First-principles data

FrRuF6 (R-3m), neutral Cu interstitial, 24-atom cell; r2SCAN+D3(BJ)-ATM; net spin moment of the cell 8 μB; largest spin moment on one atom 1.821 μB
YHSe2, neutral Vac(Y) in a sheet, 32-atom simulation cell; PBEsol; net spin moment of the cell 1 μB; largest spin moment on one atom 0.138 μB
HfCs2BrI5 (I4mm, #107), neutral Hf(i), 36-atom simulation cell; r2SCAN; net spin moment of the cell 2 μB; largest spin moment on one atom 0.581 μB
NpSbTe (P4/nmm, #129), neutral Vac(Np), 24-atom simulation cell; HISS (remark: doubtful); net spin moment of the cell 26.08 μB
Ta3TiO6 (R-3, #148), Cl(O) (4-fold site), 1-in-24 replacement; r2SCAN+D3(BJ)-ATM; net spin moment of the cell 0.999 μB; largest spin moment on one atom 0.176 μB
reidite (zirconium orthosilicate), Sb(Si), 1-in-8 replacement; GAM; net spin moment of the cell 0.999 μB; largest spin moment on one atom 0.265 μB
astatine, Te(At) in a sheet, 1-in-32 replacement; r2SCAN+D4; net spin moment of the cell 1 μB; largest spin moment on one atom 0.376 μB
GaBiO3 (Cm, #8), neutral Vac(Bi), 30-atom simulation cell; rMS-RPBEl; net spin moment of the cell 1 μB; largest spin moment on one atom 0.209 μB